Computed values

Compound & Symmetry & System & Functional & Remark & Result \\
\hline
Ca$_{3}$Pt$_{2}$In$_{3}$ & P31m & Ir$_{Pt}$ defect, site fraction 1/6 & mBEEF & - & density of states within about 0.4 eV of the Fermi level 0.522 states/eV per atom \\
ordered W$_{0.25}$Mo$_{0.75}$Ge$_{1.25}$Si$_{0.75}$ & P4mm & - & PBEsol & - & density of states within about 0.4 eV of the Fermi level 0.208 states/eV per atom \\
(110) Pb$_{3}$SnSe$_{4}$ surface & P4/mmm & 9.1-Å-thick slab & HSE06 & - & electron affinity 3.55 eV \\
ordered YSc$_{1.5}$Ga$_{0.5}$N$_{3}$ & C2/m & neutral O$_{i}$ defect, 36-atom cell, μ$_{i}$ = μ$_{i}$(pure element) & MACE-MPA-0 (machine-learned potential) & - & defect formation energy -0.73 eV \\
BaPtZn & P6$_{3}$/mmc & In$_{Zn}$ defect, site fraction 1/12 & r²SCAN & - & density of states within about 0.4 eV of the Fermi level 0.448 states/eV per atom \\
Ir$_{5}$Rh$_{4}$ & Immm & - & MACE-MPA-0 (machine-learned potential) & without LO-TO splitting & top optical phonon 210 cm-1 \\
Ag$_{4}$Cu & R$\bar{3}$m & - & r²SCAN & - & density of states within about 0.2 eV of the Fermi level 0.268 states/eV per atom \\
(110) Au$_{4}$Si surface & I$\bar{4}$2m & 8.0-Å-thick slab & HSE06 & doubtful: it includes the strain energy of another functional's geometry & surface energy 0.84 J/m2 \\
IrPdSi2 & P21/m & (010) surface, 7.0 Å film & mBEEF & - & work function 4.97 eV \\
(10$\bar{1}$0) AuBi surface & P6$_{3}$/mmc & 4.0-Å-thick slab & HSEsol & doubtful: it includes the strain energy of another functional's geometry & surface energy 0.34 J/m2 \\
ordered W$_{0.75}$Mo$_{0.25}$N & Pmn2$_{1}$ & - & PBEsol & - & volume 10.0 Å³/atom \\
LaHCl$_{2}$ & P6$_{3}$/mmc & neutral Va$_{La}$ defect, 32-atom supercell & HSE06+D3(BJ) & - & calculated widest gap near the Fermi level 2.569 eV; calculated gap between filled and empty levels 2.569 eV; net spin moment of the cell 1 μB; largest spin moment on one atom 0.484 μB \\